Computed values

Within HSE06-D3(BJ) on r2SCAN+rVV10 geometries, a single O₂ molecule on unsupported monolayer h-BN with a naphthalene-shaped ten-atom nanopore whose 8 edge atoms are singly H-passivated (the relaxed defect's two sides differ, and one is called the upper) (remark: r2SCAN+rVV10 missed its lab check on the few such cases measured; the molecule can also react with the sheet) is found to have an adsorption energy in the physisorption well on the upper side, negative if bound of -0.073 eV.